Calculated properties

[HSE06] near-interfacial O_i defect in an a-SiO2/a-InGaZnO4 stack, position 5.1 Å into a-InGaZnO4 from interface 1, 1 O nearest neighbours at charge +2, 1 Ga + 1 In + 1 Zn nearest neighbours at charge 0 (remark: one site in one model; a metastable level; the glass itself may hold the carrier; includes a wider rearrangement of the stack; not converged with the cell's size; its depth differs with its charge; this method missed its lab check; includes rebonding): vertical level above valence band of amorphous InGaZnO4 (charge +1 to +2) = 0.01 eV, relaxation energy after the vertical transition (charge +1 to +2) = 1.88 eV, mass-weighted displacement ΔQ between the charge states (+2/+1) = 10.2 amu^½ Å